Formula; System; Method; Remark; Result
initially bare Si0.5Ge0.5(100), with buckled dimers (p(2×2)), after adsorbing 6.5 Cl per nm²; reaction Cl(g) → Cl(surface), 1.23 nm² cell; rev-vdW-DF2//r2SCAN+rVV10; "r2SCAN+rVV10 missed its lab check on metals; one random arrangement of the alloy"; mean reaction energy (from zero up to this coverage) -3.67 eV
COOH on Ru(0001) with 5.9 preadsorbed CO per nm²; surface cell area 1.02 nm²; rev-vdW-DF2; this method missed its lab check on clean surfaces; "formation energy (against H2O(g), CH4(g) and H2(g)) 0.89 eV; change in adsorption energy from the clean surface (positive if weaker) -0.13 eV"